{"compound": "Cl/Si0.5Ge0.5(100)-(2×1) (two Cl per dimer, one on each atom)", "system": "reaction Cl* + Si2H6 → SiH3* + SiH3Cl, 1.22 nm² cell", "method": "HSE06-D3(BJ)//r²SCAN+rVV10", "remark": "r2SCAN+rVV10 missed its lab check on barriers; one random arrangement of the alloy", "transition-state level, with the zero of energy at the separated reactants [eV]": 1.50}
{"compound": "β-trisilicon tetranitride", "space_group": "P63/m, #176", "system": "S-for-N substitution, 2c (on the threefold axis) N site, charge +1, no free-carrier scattering, 1e20 defects/cm³", "method": "HSE06 (partly with r²SCAN force constants) + T-matrix and Boltzmann transport", "remark": "the same calculation in r2SCAN missed its lab check on dopants that give free carriers; this method makes the pure crystal's conductivity far too high", "mode-averaged phonon scattering rate at 2 THz due solely to defect-induced mass disorder [ns⁻¹]": 0.055, "mode-averaged phonon scattering rate at 3 THz due solely to defect-induced mass disorder [ns⁻¹]": 0.40, "mode-averaged phonon scattering rate at 4 THz due solely to defect-induced mass disorder [ns⁻¹]": 0.91, "mode-averaged phonon scattering rate at 6 THz due solely to defect-induced mass disorder [ns⁻¹]": 11, "mode-averaged phonon scattering rate at 8 THz due solely to defect-induced mass disorder [ns⁻¹]": 44, "mode-averaged phonon scattering rate at 12 THz due solely to defect-induced mass disorder [ns⁻¹]": 26}
{"compound": "WSi2", "space_group": "I4/mmm", "system": "C11b structure, under a constant hydrostatic pressure of 8 GPa, in tension along [100], other stresses relaxed, stress and strain counted from the hydrostatic state", "method": "PBEsol", "remark": "not checked against measurements; in r2SCAN an instability sets in before the peak", "ideal tensile strength (first maximum of the true stress) [GPa]": 39.6, "engineering tensile strain at peak stress [%]": 14.4}
{"compound": "low-density amorphous structure of InGaZnO4 at 5.53 grams per cubic centimetre", "system": "O atom (bonded to 3 In and 1 Zn at 2.06 to 2.20 Å), defect-free, quenched sample 8", "method": "HSE06 on r²SCAN geometries", "remark": "such values missed their lab check; a learned potential made the glass", "¹⁷O NMR quadrupolar coupling parameter C_Q [MHz]": -2.15}
{"compound": "monoclinic (P21/c) ZrO2 with Ba on 6.25% of the cation sites and compensating vacancies on 3.12% of the O sites", "system": "clamped to the polar phase's (111) plane at 0% biaxial strain, in its own lowest orientation, one quasi-random Zr30Ba2O62 cell", "method": "r²SCAN+rVV10", "remark": "the monoclinic phase is strongly distorted", "average Born effective charge of Ba [e]": 2.90, "average Born effective charge of Zr [e]": 5.29, "average Born effective charge of O [e]": -2.65}
{"compound": "polar orthorhombic HfO2 (space group 29) with a cation-site Ce fraction of 25%", "system": "stress-free, one quasi-random Hf24Ce8O64 cell, lowest unconstrained path found for polarization reversal in 32 formula units", "method": "r²SCAN+rVV10", "V/N_cation at the transition state [Å^3]": 35.03, "theoretical band gap E_g (at the transition state) [eV]": 2.30}
{"compound": "two-atom system of uncharged Sr and Zr in free space", "system": "lowest electronic state found, head-on collision, by centre-of-mass energy", "method": "scalar-relativistic Hartree-Fock", "remark": "not checked against measurements", "r_min(E = 1 eV) [Å]": 2.578, "r_min(E = 3 eV) [Å]": 2.229, "r_min(E = 10 eV) [Å]": 1.842, "r_min(E = 30 eV) [Å]": 1.518, "r_min(E = 100 eV) [Å]": 1.191, "r_min(E = 300 eV) [Å]": 0.914}
{"compound": "bare C54-TiSi2(001)", "system": "reaction MoCl5 → MoCl5* (between the inhibitors) at a full inhibitor layer of butylphosphonic acid (bound by BuPO3H2 → PC4H10O3* + H*; 3.8 per nm²), 1.57 nm² cell", "method": "rev-vdW-DF2//r²SCAN+rVV10", "remark": "not checked against measurements; the adsorbed precursor is ionized, so this holds only at about one per cell; the slab has a lower form; the top may be a constrained point on the way into the layer", "reaction barrier from the adsorbed state [eV]": 0.31}
{"compound": "rutile TiO2", "space_group": "P42/mnm", "system": "Cu on Ti's site", "method": "DD-RSH-CAM", "shortest Cu–O bond length, q = -1 [Å]": 1.97, "distance of the Cu atom from the lattice site, charge -1 [Å]": 0.00, "shortest Cu–O bond length, q = -2 [Å]": 2.03, "distance of the Cu atom from the lattice site, charge -2 [Å]": 0.00}
{"compound": "reaction Al(CH3CH(CH2)CH3)2* → Al(CH3CH(CH2)CH3)* + CH3CH(CH2)CH3* on Al-terminated θ-CuAl2(001)", "method": "harmonic transition-state theory on r²SCAN+rVV10//rev-vdW-DF2", "remark": "the same calculation in rev-vdW-DF2 missed its lab check on barriers", "log10 k_fwd (s⁻¹) at 200 °C": 11.3, "log10 k_fwd (s⁻¹) at 300 °C": 11.5, "log10 k_fwd (s⁻¹) at 400 °C": 11.6, "log10 of the reverse rate coefficient in s⁻¹ per surface site at 300 °C, for unit coverages of the reacting species": 9.6}
{"compound": "a bilayer of WSSe (Se-W-S from the bottom) on MoSSe (S-Mo-Se from the bottom) in AbA BcB stacking", "system": "sites lettered from the bottom, anions in capitals, strained to a common lattice", "method": "r²SCAN+rVV10", "remark": "not checked against measurements", "VBM at Γ relative to the vacuum level above [eV]": -5.911, "proportion of the valence-band-edge state localised in layer 1 from the bottom [%]": 28, "proportion of the valence-band-edge state localised in layer 2 from the bottom [%]": 72, "conduction band edge at K with respect to the vacuum level above the slab [eV]": -4.552, "layer 1 contribution to the CBM (layers counted from the bottom) [%]": 100, "layer 2 contribution to the CBM (layers counted from the bottom) [%]": 0.00}
{"compound": "t-Hf0.5Zr0.5O2:Be (P42/nmc) with 6.25% Be on the cation sublattice and 3.12% charge-compensating V_O on the O sublattice", "system": "stress-free, one quasi-random Hf15Zr15Be2O62 cell", "method": "PBEsol", "remark": "the same calculation in r2SCAN+rVV10 missed its lab check; functionals disagree widely", "mean static relative permittivity at constant strain": 39.3, "smallest principal static relative permittivity, strain-clamped": 20.9, "middle eigenvalue of the static dielectric tensor at fixed strain": 46.7, "largest principal static dielectric constant at fixed strain": 50.4}